First-principles data

compound & space group & system & theory & deformation potential Ξ of the conduction band [eV] \\
\hline
tetradymite-type SSb$_2$Te$_2$ & - & temperature: 600, bands: hse06, carriers: electrons, doping: 19 & strained cells' levels (r²SCAN, without spin-orbit coupling) & 5.1 \\
SrZn2N2 & P-3m1 & - & strained cells' levels (r²SCAN, without spin-orbit coupling) & 4.5 \\
HgZnSeS & R3m & - & strained cells' levels (r²SCAN, without spin-orbit coupling) & 5.3 \\
monoclinic Al$_2$Ca$_3$P$_4$ & C2/c & - & strained cells' levels (r²SCAN, without spin-orbit coupling) & 3.1 \\
ilmenite zinc metastannate & - & - & strained cells' levels (r²SCAN, without spin-orbit coupling) & 6.5 \\
orthorhombic GeS & Pnma & - & strained cells' levels (r²SCAN, without spin-orbit coupling) & 5.0 \\
Sc2MoO6 & P321 & temperature: 900, bands: hse06, carriers: electrons, doping: 19 & strained cells' levels (r²SCAN, without spin-orbit coupling) & 0.8 \\
K2Sn2O3 & I213 & - & strained cells' levels (r²SCAN, without spin-orbit coupling) & 2.1 \\
cubic BiRhTe & P2$_1$3 & - & strained cells' levels (r²SCAN, without spin-orbit coupling) & 2.4 \\
tetragonal Ag$_2$BeGeSe$_4$ & I$\bar{4}$ & - & strained cells' levels (r²SCAN, without spin-orbit coupling) & 5.2 \\
monoclinic cesium bismuth molybdate & P2/c & temperature: 600, bands: hse06, carriers: electrons, doping: 19 & strained cells' levels (r²SCAN, without spin-orbit coupling) & 0.5 \\
dolomite-type B$_2$MgO$_6$Sn & - & - & strained cells' levels (r²SCAN, without spin-orbit coupling) & 7.2 \\
ZrSnTe4 & Cmc21 & - & strained cells' levels (r²SCAN, without spin-orbit coupling) & 1.3 \\
chalcopyrite copper aluminum ditelluride & - & temperature: 900, bands: hse06, carriers: electrons, doping: 19 & strained cells' levels (r²SCAN, without spin-orbit coupling) & 5.4 \\
hexagonal lithium nitride & P6$_3$/mmc & - & strained cells' levels (r²SCAN, without spin-orbit coupling) & 2.2 \\
tetragonal lithium calcium germanate & I$\bar{4}$2m & - & strained cells' levels (r²SCAN, without spin-orbit coupling) & 3.3 \\